First-principles data

Calculations on an ordered substitutional alloy with Si occupying 1/16 of the Mo sites in Mo (molybdenum) (Im3̄m, No. 229) (Mo₁₅Si cell in Pm-3m, no net charge) with PBEsol yield a mean a-axis lattice parameter in terms of the host cell of 3.117 Å.
Calculations on an ordered substitutional alloy with Pt occupying 1/16 of the W sites in W (tungsten) (Im3̄m, No. 229) (W₁₅Pt cell in Pm-3m, no net charge) with PBEsol yield a mean a-axis lattice parameter in terms of the host cell of 3.153 Å.
Calculations on an ordered substitutional alloy with Sn occupying 1/8 of the Ga sites in GaAs (gallium(III) arsenide) (F4̄3m, No. 216) (F4̄3m Ga₇SnAs₈ simulation cell, zero net charge) with r2SCAN yield a mean a-axis lattice parameter in terms of the host cell of 5.764 Å.
With RPBE, we obtain for an ordered substitutional alloy with S occupying 1/16 of the Cu sites in Cu (copper) (Fm3̄m, No. 225) (neutral Im-3m Cu₁₅S cell) a mean a-axis lattice parameter in terms of the host cell of 3.696 Å.
With RPBE, we obtain for an ordered substitutional alloy with Se occupying 1/16 of the Si sites in Si (silicon) (Fd3̄m, No. 227) (R3m Si₁₅Se simulation cell, zero net charge) (remark: a metastable form, as the cell has a lower one with no load) a mean a-axis lattice parameter in terms of the host cell of 5.519 Å, an average cell angle ⟨α⟩ in the parent-cell basis of 89.42 degrees, an average angle β of the host's unit cell of 89.42 degrees and a mean host-cell angle γ of 89.42 degrees.